Computed values

rev-vdW-DF2 gives the band of the antisymmetric C-H stretch of CH3 bonded to Si (2 modes per cell) at the reacting site after the step SiH3CH3(g) → SiH2CH3* + H* (at an adatom and the nearest rest atom (bare Si and bare Si)) on clean Si(111)-(2×2) adatom surface (1.5 nm² cell) (remark: not checked against measurements; the product may have lower forms) an I<sub>IR</sub> per cell (E ⊥ surface) of 1.5 km/mol. transition-state theory on r²SCAN+rVV10 with PBEsol's prefactor gives one adsorbed platinum atom at a step with a triangular microfacet (B type) on the (111) surface of palladium (remark: this method missed its lab check on barriers; the adatom is metastable, as it's lower once it enters or rearranges the surface; the slab's magnetism may be an artefact; the prefactor is assumed, and may be tenfold off; only a scale, as the barrier is under 3 kT) an exchange rate per path for step descent at 400 °C of 1.2e+11 s⁻¹. r²SCAN+rVV10 gives the ligand transfer F* + Hacac → acac* + HF, which hands acac to a top Sn atom (originally bonded to 5 O and 1 F) on fluorinated rutile SnO<sub>2</sub> (110) facet with 9.3 × 10¹⁴ F atoms/cm² (1.29 nm² cell) (remark: its electronic state is in doubt; sensitive to the slab's thickness) a zero-point energy correction to the pre-reaction adsorption energy of -0.03 eV. LDA on r²SCAN+rVV10 geometries gives a freestanding (101)-oriented tetragonal ZrO<sub>2</sub> (P42/nmc) thin film with a thickness of 6 cation layers (indexed on a 3.6 × 3.6 × 5.2 Å cell, 1×2 cell, bare, doped with 2 La for Zr and 1 O vacancy per 91 Å² cell, dopants in the second cation layer) (remark: the same calculation in r2SCAN+rVV10 missed its lab check; the doped film is only metastable with the dopants in the middle) a dopant segregation energy (mid-film reference, negative when segregation is favored) of -0.613 eV per La. r2SCAN predicts that an O atom (of a hydroxyl; neighbours In at 2.23 Å (which has 5 O), In at 2.25 Å (5 O), In at 2.29 Å (6 O); H at 0.993 Å; 0.99 Å from the defect) at interstitial H (charge +1; as a hydroxyl; nearest metals Zn at 2.3 Å, In at 2.6 Å, In at 2.7 Å, In at 2.8 Å and In at 3.0 Å) in amorphous In-Zn mixed oxide with a molar In-to-Zn ratio of 2:1 (remark: such values missed their lab check; a learned potential made the glass) has a ¹⁷O NMR quadrupolar coupling parameter C_Q of -4.88 MHz and an asymmetry η<sub>Q</sub> of the quadrupole coupling tensor of 0.25. PBEsol on rescaled r²SCAN geometries gives an extra N atom in amorphous Ru37Ta37N26 (in one cell, at the highest saddle of the easiest endless path, with nearby atoms Ta 1.93, Ru 1.98, Ta 2.12 Å away, without zero-point energy) (remark: not checked against measurements; exchange with the host's own atoms wasn't searched, and may be easier; for H in metallic glasses such barriers are mostly above the measured ones; a learned potential made the glass) a per-atom permeation barrier relative to gaseous N<sub>2</sub> of 0.84 eV and an activation energy for diffusion of 2.38 eV. rev-vdW-DF2//r²SCAN+rVV10 gives the reaction Ga(CH3)3(g) → Ga(CH3)2* + CH3* (dissociative adsorption; Ga(CH3)2 goes to the As atom and CH3 to the Ga atom) at two bonded surface atoms (bare Ga and bare As) on clean In<sub>0.5</sub>Ga<sub>0.5</sub>As (110) facet (1.46 nm² cell) (remark: not checked against measurements; one random arrangement of the alloy) a pre-reaction adsorption energy, negative when bound of -0.80 eV and an E(product) − E(separated reactants) of -1.08 eV. r²SCAN ΔSCF on r²SCAN+rVV10 geometries predicts that a Cl atom (in BCl2; bonded to B; one of 2 alike) of reacted BCl3 (split into BCl2 (on N) and Cl (on Si)) on bare β-Si3N4(10-10) (coverage 0.76 per nm²) (remark: its lab check passed, but had no case like this; other products may be lower) has a Cl 2p3/2 binding energy (referenced to the vacuum level of the adsorbate-free surface, calibrated to one measured line) of 205.38 eV. ωB97X-D3(BJ) predicts that the product complex of the gas-phase protolysis Cu(P(CH3)3)Cp + CH3OH → Cu(P(CH3)3)(CH3O) + CpH (singlet) has a copper–carbon distance for the bond that the reaction cleaves of 2.04 Å, a Mayer bond order of the reaction's scissile Cu–C bond of 1.08, a hydrogen–oxygen distance for the bond that the reaction cleaves of 3.23 Å, a Mayer bond order of the reaction's scissile H–O bond of 0.00, a separation of the copper and oxygen atoms between which the reaction forms a bond of 1.88 Å and a MBO(Cu–O) for the bond formed during the reaction of 0.67. B3LYP-D4/C-PCM with no outer waters predicts that [Cd(C<sub>4</sub>H<sub>4</sub>O<sub>6</sub>)(OH)(H<sub>2</sub>O)<sub>2</sub>]⁻(aq) (distorted octahedral, singlet, ligand bound by 2 alcohol OH and 1 carboxyl O, protonated at coordinated alcohol O ×2; ligand, in any protonation state: L-tartrate) has a Cd–O(carboxyl) distance of 2.323 Å, a shortest bond length from Cd to the ligand's alcohol OH of 2.425 Å, a longest bond length from Cd to the ligand's alcohol OH of 2.561 Å, a Cd–O(hydroxo) bond length of 2.142 Å, a shortest Cd–OH2 bond length of 2.378 Å and a maximum Cd–O distance to coordinated water of 2.383 Å. r²SCAN+rVV10 gives the reaction B-O-H* + Sn(NMe2)4 → B-O-Sn(NMe2)3* + HNMe2 (next cycle's ligand exchange; following O-H* + BCl3 → O-BCl2* + HCl and then O-BCl2* + H2O → O-BCl(OH)* + HCl and then O-BCl(OH)* + H2O → O-B(OH)2* + HCl; the grafted B is bonded to one O of the surface) on α-cristobalite SiO<sub>2</sub>(101) surface with 4.9 single silanol groups/nm² (1.63 nm² cell) a TS bond length of the new H-N bond of 1.36 Å, a TS bond length of the new Sn-O bond of 2.32 Å, a saddle-point distance R(O···H) of the bond broken in the reaction of 1.18 Å, a saddle-point distance R(Sn···N) of the bond broken in the reaction of 2.15 Å and a lower bound on the imaginary barrier frequency ω‡ of 941 cm-1. r2SCAN predicts that antipolar orthorhombic HfO<sub>2</sub> (space group Pbca) doped with Sr on 6.25% of cation sites and compensating vacancies on 3.12% of O sites, dopants filling successive adjacent cation planes stacked along the polar-phase c axis (stress-free, Hf30Sr2O62 cell) (remark: not checked against measurements) has an energy difference from the polar Pca2_1 phase, E − E(Pca2_1) of -7.8 meV per formula unit. B3LYP-D4/C-PCM with 12 explicit outer waters gives aqueous [Cu(C6H4N3)2]⁻ (linear, singlet, ligand bound by 2 ring N; ligand, in any protonation state: benzotriazole) an average Cu–N bond distance to the ligand ring of 1.881 Å, a number of solute–H···OH₂ hydrogen bonds to the outer waters of 0.00 and a number of H-bonds accepted from outer-shell waters of 5. G0W0 from r²SCAN + r²SCAN relaxation energies gives B incorporated on the Se sublattice in ordered Mg<sub>0.25</sub>Zn<sub>0.75</sub>Se in P-43m (an ordered alloy) (remark: may be too deep; the host's gap may be too narrow; not converged with the cell's size; not checked against measurements) a (-2/-1) level relative to the valence band maximum of 2.50 eV. harmonic transition-state theory on optB88-vdW//rev-vdW-DF2 gives the reaction acac* → CH3C(O)CHC(CH2)O* + H* on Rh(100) (acac: acetylacetonate) (remark: the same calculation in rev-vdW-DF2 missed its lab check on barriers) a lg(k<sub>fwd</sub>/s⁻¹) at 200 °C of 9.0, a lg(k<sub>fwd</sub>/s⁻¹) at 300 °C of 9.5, a lg(k<sub>fwd</sub>/s⁻¹) at 400 °C of 9.8 and a lg(k<sub>rev</sub>/s⁻¹) at 300 °C, site-normalised, unit coverages of 6.3. PBEsol ΔSCF on r²SCAN+rVV10 geometries gives an N atom (in C8H19N2OW; bonded to C and W) of the adsorbed product of the step O-W(NtBu)2(NMe2)* + H2O → O-W(NtBu)2(OH)* + HNMe2 (earlier: W(NtBu)2(NMe2)2 binds at O-H and loses NMe2 as HNMe2) on hydroxylated (-111) surface of monoclinic HfO<sub>2</sub> with 2.3 terminal and 2.3 bridging OH groups per nm² (coverage 0.76 per nm²) (remark: not checked against measurements; the product may have lower forms) a core-level N 1s binding-energy shift (relative to N bonded to C and W in gaseous W(NtBu)2(NMe2)2) of 0.48 eV.